DFT results

At the r2SCANh level, Ag₂ZnSiTe₃S [Cm] shows a net magnetic moment μ of 0.00 Bohr magnetons per atom. According to r2SCAN+U, KCaV₂F₉ [C222₁] has an incompressibility of 45 GPa. According to r2SCAN+rVV10, Ag₂BeGeS₄ [I4̄] has a volume of 19.5 Å³/atom. At the AMSET without the carriers' screening of phonons (r2SCAN's bands fitted to HSE06's, with spin-orbit coupling) level, ordered Mg₀.₅Cd₀.₅SiP₂ [I4̄] shows a polar optical phonon (POP) fraction of intrinsic hole scattering at 600 K of 87 %, a p-type power factor anisotropy at 600 K (AMSET, best-axis peak over worst-axis value at the same doping) of 1.2, a doping-optimised p-type AMSET power factor along the most favourable axis at 600 K of 29.6 μW/(cm K²), a σ (p = 10¹⁹ cm⁻³, 600 K, AMSET) of 24 S/cm and an AMSET carrier mobility at a p-type doping level of 10¹⁹ cm⁻³ and T = 600 K of 15 cm2/V·s.